Simulation summary

1. a free film of α (corundum, R-3c) Ga2O3, with water at a chemical potential of -1.0 eV from a free molecule's energy at 0 K, from bulk and surface energies alone: r²SCAN+rVV10 (remark: this method missed its lab check; probably wrong, as the bulk phases come out in the wrong order) thickness above which it is more stable than the β (C2/m) phase (at that phase's density) 99 nm